According to r2SCAN, gallium arsenide has a unit cell dimension a of 5.667 Å. In experiments on it, a = 5.653 Å (zincblende, 300 K).